Computed values

* Lu/Ta co-substituted HfO$_2$ (monoclinic, P21/c) with cation fractions of 12.5% and 12.5%, respectively, zero stress, one Hf$_{24}$Lu$_4$Ta$_4$O$_{64}$ special quasirandom structure (SQS): DFT-LDA ε$_r$^S (static, mean) 18.2, smallest principal static relative permittivity, strain-clamped 14.7, intermediate principal low-frequency dielectric constant at constant strain, ionic plus electronic 18.9, maximum principal value of the clamped static dielectric tensor (constant strain) 21.0
* vacancy-compensated Y-doped Pca2₁ HfO$_2$, Y on 6.25% of cation sites and vacancies on 1.56% of O sites, film orientation (111), -3% biaxial strain, Hf$_{30}$Y$_2$O$_{63}$ simulation cell, one quasi-random structure: GGA-PBEsol (remark: not checked against measurements) ε$_r$^S (static, mean) 21.6, clamped out-of-plane dielectric constant of the film (static) 23.0, orientationally averaged ε$_∞$ 5.09, static dielectric constant along the long a axis at fixed strain 18.8, static dielectric tensor component ε$_{22}$ at constant strain 22.6, ε$_{cc}$(0) at fixed strain, c being the polar axis 23.3
* ZrO$_2$ with the monoclinic P21/c structure, Dy acceptors on 12.5% of the cation sublattice, O-site vacancies (3.12%) providing charge compensation, zero stress, one Zr$_{28}$Dy$_4$O$_{62}$ special quasirandom structure (SQS): r²SCAN+rVV10 ε$_r$^S (static, mean) 19.4, smallest principal static relative permittivity, strain-clamped 16.6, intermediate principal low-frequency dielectric constant at constant strain, ionic plus electronic 20.0, maximum principal value of the clamped static dielectric tensor (constant strain) 21.6
* tetragonal (P42/nmc) HfO2 with Be on 3.12% of the cation sites and compensating vacancies on 1.56% of the O sites, clamped to the polar phase's (001) plane at 0% biaxial strain, in its own lowest orientation, one quasi-random Hf31BeO63 cell: r²SCAN (remark: the same calculation in r2SCAN+rVV10 missed its lab check; the tetragonal cell is distorted, and is tetragonal only on average) ε$_r$^S (static, mean) 33.3, out-of-plane static dielectric constant (constant strain, c axis in plane) 37.1, smallest principal static relative permittivity, strain-clamped 19.5, intermediate principal low-frequency dielectric constant at constant strain, ionic plus electronic 37.1, maximum principal value of the clamped static dielectric tensor (constant strain) 43.3
* polar Pca2₁ phase of ZrO$_2$ with 3.12 cat.% Lu and 3.12 cat.% Nb, zero stress, one Zr$_{30}$LuNbO$_{64}$ special quasirandom structure (SQS): HSE ε$_r$^S (static, mean) 25.2, static dielectric constant along the long a axis at fixed strain 21.3, static dielectric tensor component ε$_{22}$ at constant strain 27.3, ε$_{cc}$(0) at fixed strain, c being the polar axis 27.1
* Ruddlesden–Popper (RP) compound Sr$_5$Ti$_4$O$_{13}$, (001) film at +3% biaxial strain, space group Cmc21, the ideal Ruddlesden-Popper cell's axes a ≤ b, single domain at 0 K and fixed strain: r²SCAN+rVV10 with PBEsol's Born charges and ε∞ (remark: this method missed its lab check; the cell is polar, so this may be a frozen ferroelectric's response) ⟨ε$_s$⟩ 44.1, out-of-plane static κ 29.9, static dielectric constant along a 51.3, static ε$_r$ along b 51.3, static dielectric tensor component ε$_{cc}$ 29.9
* ZrO$_2$ in the polar orthorhombic Pca2_1 phase, (011) film, +2% epitaxial strain: GGA-PBEsol (remark: not checked against measurements) ε$_r$^S (static, mean) 28.8, clamped out-of-plane dielectric constant of the film (static) 30.2, orientationally averaged ε$_∞$ 5.51, static dielectric constant along the long a axis at fixed strain 24.1, static dielectric tensor component ε$_{22}$ at constant strain 31.2, ε$_{cc}$(0) at fixed strain, c being the polar axis 31.1
* polar orthorhombic (Pca21) HfO2 with Gd on 12.5% of the cation sites, Ti on 6.25% of the cation sites and compensating vacancies on 3.12% of the O sites, stress-free, one quasi-random Hf26Gd4Ti2O62 cell: DFT-LDA (remark: the polar phase is strongly distorted) ε$_r$^S (static, mean) 23.4, static dielectric constant along the long a axis at fixed strain 20.2, static dielectric tensor component ε$_{22}$ at constant strain 24.7, ε$_{cc}$(0) at fixed strain, c being the polar axis 25.4